DFT results

Compound & Symmetry & System & Method & Remark & Result \\
\hline
(Si, Ce) co-doped monoclinic HfO2 (P21/c) with 6.25% Si and 6.25% Ce on the cation sites & - & cell and ions relaxed to zero stress, single Hf28Si2Ce2O64 SQS cell & DFT-PBEsol & - & average clamped static dielectric constant 18.8; smallest principal static relative permittivity, strain-clamped 16.4; middle principal static relative permittivity at fixed strain 18.7; ε_max^S (static, largest principal value) 21.3 \\
freestanding Hf0.5Zr0.5O2 membrane with (-111) faces and 5 cation layers, derived from the monoclinic P21/c polymorph & - & 1 additional O incorporated as peroxide at each surface, cell area 44 Å², Hf and Zr on alternating atomic planes & r2SCAN+rVV10 & not checked against measurements; the k-mesh can miss a band edge & ionisation energy on the higher-vacuum-level side 7.27 eV; ionization energy of the surface with the lower vacuum level 7.24 eV; electron affinity χ on the side with the higher vacuum level 3.19 eV; E_vac − E_CBM on the side where the vacuum level is lower 3.16 eV; theoretical energy gap (counting any surface states) 4.1 eV \\
O abstraction from HCOOH* to give CHOH* and O* on Ru(0001) bearing 1.3 PhEt per nm² & - & 1.59 nm² cell, PhEt: ethylbenzene & harmonic transition-state theory on rev-vdW-DF2 & this method missed its lab check on clean surfaces' barriers; any barrier to entering the layer is left out & log10(s_r) at 300 °C, with s_r the reactive sticking coefficient without blocking by the layer -2.5 \\
amorphous SiO2 with 4.1 F per nm² & - & reaction Si* + F* + H2(g) → SiH* + HF(g) at a top Si atom (originally bonded to 3 O and 1 F), 1.45 nm² cell & RPBE//r2SCAN+rVV10 & not checked against measurements; one patch of a glass that a learned potential made & reaction energy for uptake of the ligand 1.17 eV \\
O at the coincidence interface of Ru(0001) with Ta-terminated WC-type TaN(0001) & - & one solute atom per 1.01 nm², matched at 16:13 surface cells, rotated by 13.9°, TaN strained by 2.2% and 2.2% & DFT-r2SCAN & not checked against measurements; an idealized interface, with no sites tried inside the TaN & solute binding energy at the most stable site relative to an interstitial site in bulk Ru, negative if bound -3.89 eV \\
aqueous cleavage of the Si-H bond of Si(OH)-H on an edge of a ten-atom cage cut from silicon and capped with H, as on a (100) face (a cluster model of silicon) by OH⁻ & - & plus 3 explicit H2O, etchant conc. 1 M, proceeding associatively & PBE0-D3(BJ)/SMD//B3LYP-D4 & this method missed its lab check; the change with temperature is unreliable & log10 of the reaction rate per bond in 1/s from the Eyring equation at 80 °C with 1 M etchant 2.0 \\
wet-etch step in which aqueous HF2⁻ cleaves SiH3-Cl at the Si-Cl bond & - & plus 3 explicit H2O, etchant conc. 1 M, proceeding associatively & LC-ωPBE-D3(BJ)/SMD//B3LYP-D4 & this method missed its lab check & G(reactant complex) − G(separated reactants) at 25 °C 12.9 kJ/mol; relative Gibbs energy of the intermediate adduct (25 °C, separated reactants taken as zero) -11.9 kJ/mol; ΔG_PC relative to isolated reactants (T = 25 °C) -20.8 kJ/mol \\
θ-Al2O3 & C2/m, #12 & H-H pair (H_{i}–H_{i}), charge 0, Cs symmetry, local vibrational mode: the 2nd highest of 5, mainly a rattling of the whole H2 molecule & DFT-r2SCAN & - & harmonic frequency ω 1290 cm^-1 \\
gas-phase dissociative ionization e⁻ + Ta(NEt)Cl3 → Ta(NEt)Cl2 + Cl⁺ + 2 e⁻ & - & - & B2GP-PLYP-D3(BJ)//ωB97X-D3(BJ) & not checked against measurements & thermodynamic threshold energy at 0 K 17.88 eV \\
amorphous In-Zn oxide (In:Zn = 1:2) & - & Zn atom (bonded to 4 O; 2.71 Å from the defect) at interstitial H (charge -1; as a hydroxyl; nearest metals In at 2.6 Å, Zn at 2.7 Å, In at 2.8 Å, Zn at 2.8 Å and Zn at 2.9 Å) & LAK on r2SCAN geometries & such values missed their lab check; a learned potential made the glass; metals trap two of the electrons, and in HSE06 such forms are almost never as stable as charge +1; includes a lasting rearrangement of the glass & ⁶⁷Zn quadrupolar coupling constant C_Q 7.6 MHz \\
dissociation of adsorbed Al(C2H5)(acac) into adsorbed Al(C2H5) and adsorbed acac on Al/Co-terminated CoAl(110) & - & acac: acetylacetonate & r2SCAN+rVV10//rev-vdW-DF2 & the same calculation in rev-vdW-DF2 missed its lab check; the program warned about an electronic state; the saddle has no imaginary mode on a rigid slab; DFT didn't follow the whole path; the slab's lower magnetic state isn't used & forward activation barrier from the adsorbed reactant 0.83 eV \\
pristine TiN(100) & - & H2O adsorbed on a full inhibitor layer of ethanol (bound by EtOH → C2H5O* + ½ H2; 6.7 per nm²), 1.78 nm² periodic slab model & r2SCAN+rVV10 & the reference surface relaxed to a lower form & Δμ per cell on adsorption (positive for positive end outward) 0.00 e Å; ΔΦ -0.01 eV; ΔE_ZPE of adsorption 0.12 eV; adsorption entropy ΔS_ads at 250 °C and 1 bar, harmonic approximation -165 J/(mol K) \\